According to DFT (LDA), Y2Al3Si2 in C2/m, monoclinic has a D(E) averaged from about 0.2 eV below to about 0.2 eV above EF of 0.302 states/eV per atom.

According to DFT (PBEsol), CsCl-type RhIn in Pm-3m, cubic (+0.5% axial strain in the [111] direction) has a D(E) averaged from about 0.2 eV below to about 0.2 eV above EF of 0.610 states/eV per atom, a Fermi velocity averaged over the Fermi surface of 3.806 10⁵ m/s, a strain-induced change in total energy of 0.262 meV/atom and an axial stress under uniaxial loading (tensile positive) of 1.110 GPa.

According to AM05, AuIn2 in Fm-3m has a D(E) averaged from about 0.2 eV below to about 0.2 eV above EF of 0.349 states/eV per atom and a Fermi velocity averaged over the Fermi surface of 11.38 10⁵ m/s.

At the DFT (r2SCAN) level, LaZnGa3 in I-4m2, tetragonal (+1.8% shear, axes [100] and [001]) shows a D(E) averaged from about 0.2 eV below to about 0.2 eV above EF of 0.227 states/eV per atom, a strain-induced change in total energy of 0.010 meV/atom and a shear stress of 0.417 GPa.